First-principles data

We ran r2SCAN on the (11-23) CuPd3Ca2 surface in R-3m, No. 166 and found that its work function is 3.40 eV. We ran G₀W₀@r2SCAN on Dy2S3 in Pnma (start: r²SCAN) (remark: 4f levels left out) and found that its minimum direct G0W0 band gap (r2SCAN starting point) is 1.72 eV and its r2SCAN-based G0W0 direct–fundamental gap difference is 0.00 eV. Measurements on it find a band gap of 1.77 eV (orthorhombic).